DFT results

Within PBEsol, monoclinic ordered GeSe0.25Te0.75 in No. 12 is found to have a mean atomic volume of 24 Å3/atom.